Computed values

| compound | symmetry | method | result |
|---|---|---|---|
| Cu₃NiSr₂Sb₄ | No. 115 | r2SCAN meta-GGA | partial DOS of Sr 4d states at EF per eV and Sr atom 0.27; partial DOS of Ni 3d states at EF per eV and Ni atom 1.02; partial DOS of Cu 3d states at EF per eV and Cu atom 0.12; partial DOS of Sb 5s states at EF per eV and Sb atom 0.036; partial DOS of Sb 5p states at EF per eV and Sb atom 0.46 |
| TaNb4Mo5 | P4/mmm | r2SCAN meta-GGA | partial DOS of Ta 5d states at EF per eV and Ta atom 0.36; partial DOS of Nb 4d states at EF per eV and Nb atom 0.39; partial DOS of Mo 4d states at EF per eV and Mo atom 0.53 |
| Ni₇Sc₃P₄ | No. 12 | r2SCAN meta-GGA | partial DOS of Sc 3d states at EF per eV and Sc atom 0.44; partial DOS of Ni 3d states at EF per eV and Ni atom 0.63; partial DOS of P 3p states at EF per eV and P atom 0.32 |
| Pt₃Ni₂Y | No. 191 | r2SCAN meta-GGA | partial DOS of Y 4d states at EF per eV and Y atom 0.31; partial DOS of Ni 3d states at EF per eV and Ni atom 1.03; partial DOS of Pt 5d states at EF per eV and Pt atom 0.65 |
| BaSn | Cmcm | r2SCAN meta-GGA | partial DOS of Ba 5d states at EF per eV and Ba atom 0.29; partial DOS of Sn 5s states at EF per eV and Sn atom 0.020; partial DOS of Sn 5p states at EF per eV and Sn atom 0.14 |
| Al₃Cu₂PdSc₃ | No. 189 | r2SCAN meta-GGA | partial DOS of Sc 3d states at EF per eV and Sc atom 0.76; partial DOS of Pd 4d states at EF per eV and Pd atom 0.13; partial DOS of Cu 3d states at EF per eV and Cu atom 0.095; partial DOS of Al 3p states at EF per eV and Al atom 0.39 |
| Au₄PtMg₂ | No. 139 | r2SCAN meta-GGA | partial DOS of Pt 5d states at EF per eV and Pt atom 0.16; partial DOS of Au 5d states at EF per eV and Au atom 0.068 |
| Zn₂Ir₃Ba | No. 191 | r2SCAN meta-GGA | partial DOS of Ba 5d states at EF per eV and Ba atom 0.14; partial DOS of Ir 5d states at EF per eV and Ir atom 1.55; partial DOS of Zn 3d states at EF per eV and Zn atom 0.037 |
| Pd₉RhMn₂ | No. 123 | r2SCAN meta-GGA | partial DOS of Mn 3d states at EF per eV and Mn atom 0.12; partial DOS of Rh 4d states at EF per eV and Rh atom 1.42; partial DOS of Pd 4d states at EF per eV and Pd atom 0.77 |
| Sn₂InPt₂PdCe₃ | No. 38 | r2SCAN meta-GGA | partial DOS of Sn 5s states at EF per eV and Sn atom 0.017; partial DOS of Sn 5p states at EF per eV and Sn atom 0.19 |
| La7Sn3C2 | Cmmm | r2SCAN meta-GGA | partial DOS of La 5d states at EF per eV and La atom 0.65; partial DOS of La 4f states at EF per eV and La atom 0.077; partial DOS of Sn 5s states at EF per eV and Sn atom 0.024; partial DOS of Sn 5p states at EF per eV and Sn atom 0.30; partial DOS of C 2p states at EF per eV and C atom 0.15 |
| Al₁₁La | No. 141 | r2SCAN meta-GGA | partial DOS of La 5d states at EF per eV and La atom 0.72; partial DOS of La 4f states at EF per eV and La atom 0.17; partial DOS of Al 3p states at EF per eV and Al atom 0.26 |
| PdCoBiO₆ | No. 163 | r2SCAN+U | partial DOS of Bi 6s states at EF per eV and Bi atom 0.003; partial DOS of Bi 6p states at EF per eV and Bi atom 0.002; partial DOS of Co 3d states at EF per eV and Co atom 0.13; partial DOS of Pd 4d states at EF per eV and Pd atom 0.13; partial DOS of O 2p states at EF per eV and O atom 0.096 |
| La₆SbTe₃S₂ | No. 12 | r2SCAN+rVV10 | partial DOS of La 5d states at EF per eV and La atom 0.71; partial DOS of La 4f states at EF per eV and La atom 0.14; partial DOS of Sb 5s states at EF per eV and Sb atom 0.004; partial DOS of Sb 5p states at EF per eV and Sb atom 0.089; partial DOS of Te 5s states at EF per eV and Te atom 0.002; partial DOS of Te 5p states at EF per eV and Te atom 0.069 |
| Sc3MgN | C2/m | r2SCAN meta-GGA | partial DOS of Sc 3d states at EF per eV and Sc atom 0.72; partial DOS of N 2p states at EF per eV and N atom 0.041 |
| Al₂PtCa | No. 63 | r2SCAN meta-GGA | partial DOS of Ca 3d states at EF per eV and Ca atom 0.33; partial DOS of Pt 5d states at EF per eV and Pt atom 0.15; partial DOS of Al 3p states at EF per eV and Al atom 0.40 |
| Sn₆Nb₆La | No. 191 | r2SCAN meta-GGA | partial DOS of La 5d states at EF per eV and La atom 0.13; partial DOS of La 4f states at EF per eV and La atom 0.037; partial DOS of Nb 4d states at EF per eV and Nb atom 0.41; partial DOS of Sn 5s states at EF per eV and Sn atom 0.010; partial DOS of Sn 5p states at EF per eV and Sn atom 0.082 |
| Am₃O₃S | No. 148 | r2SCAN meta-GGA | partial DOS of Am 6d states at EF per eV and Am atom 0.12; partial DOS of Am 5f states at EF per eV and Am atom 1.63; partial DOS of O 2p states at EF per eV and O atom 0.15; partial DOS of S 3p states at EF per eV and S atom 0.14 |
| SnLa₂Si₂ | No. 127 | r2SCAN meta-GGA | partial DOS of La 5d states at EF per eV and La atom 0.54; partial DOS of La 4f states at EF per eV and La atom 0.12; partial DOS of Sn 5s states at EF per eV and Sn atom 0.077; partial DOS of Sn 5p states at EF per eV and Sn atom 0.39; partial DOS of Si 3p states at EF per eV and Si atom 0.22 |
| SrMgAl2 | Cmcm | r2SCAN meta-GGA | partial DOS of Sr 4d states at EF per eV and Sr atom 0.53; partial DOS of Al 3p states at EF per eV and Al atom 0.40 |
| TaNi6Cu5 | P2/m | r2SCAN meta-GGA | partial DOS of Ta 5d states at EF per eV and Ta atom 0.54; partial DOS of Ni 3d states at EF per eV and Ni atom 0.46; partial DOS of Cu 3d states at EF per eV and Cu atom 0.14 |
| Zn₃Mg₃Sr | No. 176 | r2SCAN meta-GGA | partial DOS of Sr 4d states at EF per eV and Sr atom 0.87; partial DOS of Zn 3d states at EF per eV and Zn atom 0.006 |
| BiTaTi₄ | No. 2 | r2SCAN meta-GGA | partial DOS of Ti 3d states at EF per eV and Ti atom 0.74; partial DOS of Ta 5d states at EF per eV and Ta atom 0.52; partial DOS of Bi 6s states at EF per eV and Bi atom 0.029; partial DOS of Bi 6p states at EF per eV and Bi atom 0.12 |
| Ti4FeRu5 | P4/mmm | r2SCAN meta-GGA | partial DOS of Ti 3d states at EF per eV and Ti atom 0.22; partial DOS of Fe 3d states at EF per eV and Fe atom 0.17; partial DOS of Ru 4d states at EF per eV and Ru atom 0.18 |
| CrMnB | C2/c | r2SCAN meta-GGA | partial DOS of Cr 3d states at EF per eV and Cr atom 0.43; partial DOS of Mn 3d states at EF per eV and Mn atom 0.58; partial DOS of B 2p states at EF per eV and B atom 0.057 |
| Zn₁₁RhY | No. 12 | r2SCAN meta-GGA | partial DOS of Y 4d states at EF per eV and Y atom 0.97; partial DOS of Rh 4d states at EF per eV and Rh atom 0.57; partial DOS of Zn 3d states at EF per eV and Zn atom 0.009 |
| Pd8Bi2Sb | C2/m | r2SCAN meta-GGA | partial DOS of Pd 4d states at EF per eV and Pd atom 0.30; partial DOS of Bi 6s states at EF per eV and Bi atom 0.066; partial DOS of Bi 6p states at EF per eV and Bi atom 0.48; partial DOS of Sb 5s states at EF per eV and Sb atom 0.16; partial DOS of Sb 5p states at EF per eV and Sb atom 0.38 |
| SnIn₂AgBa | No. 44 | r2SCAN meta-GGA | partial DOS of Ba 5d states at EF per eV and Ba atom 0.33; partial DOS of Ag 4d states at EF per eV and Ag atom 0.046; partial DOS of In 5s states at EF per eV and In atom 0.048; partial DOS of In 5p states at EF per eV and In atom 0.25; partial DOS of Sn 5s states at EF per eV and Sn atom 0.026; partial DOS of Sn 5p states at EF per eV and Sn atom 0.29 |
| Zn₄YSi₂ | No. 65 | r2SCAN meta-GGA | partial DOS of Y 4d states at EF per eV and Y atom 0.36; partial DOS of Zn 3d states at EF per eV and Zn atom 0.010; partial DOS of Si 3p states at EF per eV and Si atom 0.20 |
| Ag₅La₃ | No. 43 | r2SCAN meta-GGA | partial DOS of La 5d states at EF per eV and La atom 1.29; partial DOS of La 4f states at EF per eV and La atom 0.12; partial DOS of Ag 4d states at EF per eV and Ag atom 0.048 |
| MoSb₂S | No. 12 | r2SCAN meta-GGA | partial DOS of Mo 4d states at EF per eV and Mo atom 0.30; partial DOS of Sb 5s states at EF per eV and Sb atom 0.012; partial DOS of Sb 5p states at EF per eV and Sb atom 0.11; partial DOS of S 3p states at EF per eV and S atom 0.045 |
| Au₄Mg₃ | No. 139 | r2SCAN meta-GGA | partial DOS of Au 5d states at EF per eV and Au atom 0.047 |